First-principles data

PBEsol+D3(BJ) gives ordered Cd0.8Hg0.2O [I4/m] a density of electronic states g(E) within roughly 0.2 eV on either side of the Fermi level of 0.179 states/eV per atom.
r2SCAN predicts that substitutional Si on the Ga site (site 4 of 9) in Ir2Ga9 [Pc] (1 in 36) has a lattice parameter along the a axis of 6.431 Å, a lattice parameter b of 6.396 Å, a c-axis lattice parameter of 8.743 Å, an average distance from the dopant site to its 12 nearest neighbors of 2.881 Å and a relative change in volume per atom of -0.458 %.
SevenNet-0 (machine-learned potential) gives substitutional Mn on the Co site in CoNiAs [F-43m] (1 in 8) an energy of substitution of 0.0 eV.
HSE06 predicts that Ag3PdAu2Sn8 [Pm] (remark: doubtful: it includes the strain energy of another functional's geometry) has an E_mix (ref. Pd2AuSn4 and Ag2AuSn4, both R-3m) of 8.783 meV/atom.
r2SCAN gives Zr4V8W4C5N3 [Fmm2] a density of electronic states g(E) within roughly 0.4 eV on either side of the Fermi level of 0.438 states/eV per atom and an E_mix (ref. ZrV2WN2 and ZrV2WC2, both Pmma) of 18.80 meV/atom.
HSE06 gives the (11-20) face of K4BeP2 [R-3m] (5.5 Å film) a calculated energy gap of 1.0 eV.
PBEsol gives CrCo2Ge [Fm-3m] a net magnetization of 1.0 μB per atom.
LDA gives the (100) surface of K2PdS2 [Immm] (9.0 Å film) a vacuum work function of 3.1 eV.
PET-OMAD-S+D3(BJ) (machine-learned potential) predicts that a sheet of InGaSe3 [P2_1/m] (4 layers) has a cleavage energy of -0.1 J m⁻².
rev-vdW-DF2 gives V substituting for Ta in HfTaSnSe6 [P3m1] (1 in 4) an energy of substitution of 0.1 eV.
PBEsol predicts that substitutional Rh on the Co site in ZrIrCo4 [F-43m] (1 in 16) has a density of electronic states g(E) within roughly 0.4 eV on either side of the Fermi level of 1.286 states/eV per atom, a spin polarisation near the Fermi level of -54.47 %, a net magnetic moment of the simulation cell (spin only) of 23.56 μ_B and a largest on-site spin moment of 1.528 μ_B.
TASK predicts that the (001) face of Y6Ru5Ag [Immm] (7.2 Å film) has a density of electronic states g(E) within roughly 0.2 eV on either side of the Fermi level of 1.016 states/eV per atom.
GAM gives the (001) face of Au2Ag8Zn [C2/m] (12.3 Å film) a density of electronic states g(E) within roughly 0.2 eV on either side of the Fermi level of 0.276 states/eV per atom.
HSE06 gives the (100) face of KNa2VSe4 [I-42m] (11.2 Å film) a calculated energy gap of 1.9 eV.
r2SCAN+SOC predicts that substitutional Pb on the Al site (site 2 of 5) in MgLa2Al7 [P-4m2] (1 in 28) has a density of electronic states g(E) within roughly 0.4 eV on either side of the Fermi level of 0.448 states/eV per atom.
PBE0-1/3 predicts that LiBH4 [Ama2] has a calculated largest gap near E_F of 8.231 eV and a calculated energy separation between the highest filled and lowest empty states of 8.231 eV.